Computed values

* Sb2Se3 (Pnma), neutral selenium-on-antimony antisite defect (Se_{Sb}) (5-fold site), supercell of 40 atoms: PBE+D3(BJ) mean outward relaxation of the nearest neighbours around the defect 0.062 Å, maximum host-atom displacement Δr_max 0.190 Å
* NbTiSi4(010) surface (Amm2), 3.5 Å thin film: DFT-PBE (remark: doubtful: it includes the strain energy of another functional's geometry) surface energy γ 2.04 J m⁻²
* Al3In3AsSb5 (Pmm2), neutral antimony-on-indium antisite defect (Sb_{In}) (site 3 of 3), 24-atom supercell, referenced to the pure elements: DFT-r2SCAN E_f 1.90 eV
* cubic Na2S(110) surface, 13.9 Å thin film: revPBE+D3 E_vac − E_CBM 2.08 eV
* Zn4CdMgO6 (R3): DFT-PBE excess enthalpy over a mechanical mixture of R3 MgZn2O3 and R3 CdZn2O3 -1.793 meV/atom
* ordered Cs0.25Rb0.75H (Pm-3m): PBE+D3 formation energy -0.17 eV per atom
* BiSbTe3 (R3m), 2D form, layer number N = 1: DFT (LDA) cleavage energy 0.31 J m⁻²
* ordered Mg0.4Zn0.6S(11-20) surface (R3m), 5.8 Å thin film: WC ionization potential (IP) 6.11 eV
* BeGeAs2(11-20) surface (R3m), 7.6 Å thin film: PW91 (remark: doubtful: it includes the strain energy of another functional's geometry) surface energy γ 0.70 J m⁻²
* chalcopyrite CdGeAs2(110) surface, 12.6 Å thin film: HSEsol ionization potential (IP) 5.41 eV
* ordered W0.5Mo0.5Se2 (P-6m2), neutral selenium self-interstitial (Se_{i}), 24-atom supercell, referenced to the pure elements: DFT-PBE (remark: doubtful: it includes the strain energy of another functional's geometry) E_f 3.52 eV
* Ta2HfC3 (I4/mmm), boron at the carbon position (B_{C}) (next to 4 Hf and 2 Ta), 1 out of 15: DFT-PBEsol cell length a 3.183 Å, c-axis length 13.47 Å, mean dopant–neighbour distance over the 6 closest atoms 2.268 Å, change in average atomic volume 0.583 %
* Ni2Fe3(100) surface (C2/m), 11.3 Å thin film: EAM (force field) surface energy γ 1.94 J m⁻²
* ordered ZrS1.5Se0.5 (P3m1), neutral selenium-on-sulfur antisite defect (Se_{S}) (site 2 of 3), 24-atom supercell, referenced to the pure elements: PET-OMat-S (machine-learned potential) (remark: doubtful: it includes the strain energy of another functional's geometry) E_f 0.36 eV
* GaCuSSe(010) surface (Cc), 7.7 Å thin film: DFT-PBEsol mean nearest-neighbour (NN) spacing 2.277 Å, extent of the slab's atomic coordinates along the surface normal 6.405 Å, minimum nearest-neighbour distance 2.193 Å
* Sn2Hf2S7Te (Cm), antimony at the hafnium position (Sb_{Hf}), 1 out of 4: DFT-r2SCAN cell length a 12.88 Å, lattice parameter b 7.531 Å, c-axis length 7.424 Å, mean dopant–neighbour distance over the 5 closest atoms 2.618 Å, change in average atomic volume 0.698 %